| compound | space group | theory | remark | result |
|---|---|---|---|---|
| monoclinic TaHfSe4 | P2/m, #10 | r2SCAN+rVV10 | doubtful: it includes the strain energy of another functional's geometry | E_f -1.19 eV per atom |
| trigonal MoTiN2 | P-3m1, #164 | PBEsol | - | density of states within about 0.2 eV of the Fermi energy 0.257 states/eV per atom |